{"formula": "WPtCd", "sg": "P4/nmm", "xc": "HSE06", "volume [Å³ per atom]": 16.9}
{"formula": "SrSbO2Cl", "sg": "#63", "xc": "r2SCAN", "hole mass (harmonic mean over directions) [m_e]": 2.554}
{"formula": "Mo2Nb3", "sg": "#139", "xc": "vdW-DF3-opt1", "volume [Å³ per atom]": 16.7}
{"formula": "MnKS2", "sg": "#119", "xc": "PET-OMat-S (machine-learned potential)", "remark": "not the ground state", "volume [Å³ per atom]": 23.4}